Simulation summary

formula	system	method	mean length of its F-W bonds to the surface (before the kick) [Å]	pre-recoil Bader charge Q_B of the F that receives the kick [e]	average net atomic charge (Bader) per W atom bonded to it before the recoil is applied [e]
initially bare W(110), then modified (added F: 10.6 per nm²)	recoil ejection of F from the surface, kick along the outward normal to the F atom, which has 2 F-W bonds to the surface and is outermost, 0.85 nm² cell at 0 K	DFT-r2SCAN	2.10	-0.63	0.54